DFT results

r2SCAN gives orthorhombic potassium metastannate (K2SnO3) in Pnma, No. 62 a share of Sn s in the conduction edge of 12.8 %.

r2SCAN predicts that cubic SrSnO3 in Pm-3m has a share of Sn s in the conduction edge of 63.5 %.